First-principles data

Within r2SCAN meta-GGA, LaCuZnP₂ (P3m1, No. 156) (at 600 K) is found to have a κ_lat of 2.3 W/(m K), a lattice thermal conductivity without isotope scattering of 2.3 W/(m K), a lattice thermal conductivity κ_L for 100 nm grains of 1.9 W/(m K), a thermal diffusivity of the lattice of 1.1 mm²/s, an isochoric volumetric heat capacity of 2.10 MJ/(m³ K) and a heat-capacity-weighted anharmonic linewidth-to-frequency ratio in percent of 4.4.

Sr4Zr4O11 (P1) was studied in r2SCAN meta-GGA, where its rms displacement of O along the a axis at 298 K equals 0.094 Å, its rms displacement of O along the b axis at 298 K equals 0.102 Å and its O c-axis RMS displacement at 298 K equals 0.095 Å.

Conduction-band electrons in Al(IO₃)₃ (P6₃, No. 173) was studied in r²SCAN with spin–orbit coupling, where its thermoelectric power at 300 K and a carrier density of 1e+18 cm⁻³ equals -535 μV/K, its thermoelectric power at 300 K and a carrier density of 1e+19 cm⁻³ equals -341 μV/K, its thermoelectric power at 300 K and a carrier density of 1e+20 cm⁻³ equals -179 μV/K and its thermoelectric power at 300 K and a carrier density of 1e+21 cm⁻³ equals -62 μV/K.

Y4TiSi2O9F6 (Cmcm) was studied in r2SCAN meta-GGA, where its Fröhlich polaron coupling constant for holes equals 9.16 and its mean polar LO phonon energy equals 71 meV.

Within r²SCAN with spin–orbit coupling, electrons in CaNbF7 (P21/m) (remark: The electrons are so heavy that they may hop rather than move in bands, which the calculation assumes) is found to have a thermoelectric power at 300 K and a carrier density of 1e+18 cm⁻³ of -805 μV/K, a thermoelectric power at 300 K and a carrier density of 1e+19 cm⁻³ of -607 μV/K, a thermoelectric power at 300 K and a carrier density of 1e+20 cm⁻³ of -408 μV/K and a thermoelectric power at 300 K and a carrier density of 1e+21 cm⁻³ of -210 μV/K.

NaInPaCl₆ (P3̄1c, No. 163) was studied in r²SCAN+rVV10 (remark: has imaginary modes), where its softest phonon mode frequency (negative if unstable) equals -15 cm-1 and its frequency of the highest phonon mode equals 296 cm-1.

LuBiO₄ (C2/c, No. 15) was studied in HSE06 hybrid DFT, where its high-frequency dielectric constant ε_∞ equals 5.10, its refractive index n equals 2.26, its birefringence δ equals 0.161, its optical reflectivity at photon energies below E_g equals 0.149 and its electronic polarizability volume equals 10.5 Å³ per formula unit.

Within r²SCAN+rVV10, Y₃In₃HfSe₈ (R3̄m, No. 166) is found to have a frequency of the highest phonon mode of 230 cm-1, a maximum longitudinal phonon frequency at the Gamma point of 230 cm-1, a ⟨ω_ph⟩ of 117 cm-1, a first-moment Debye temperature of 225 K, a largest gap in the phonon spectrum of 0 cm-1 and a zero-point vibrational energy of 21.8 meV/atom.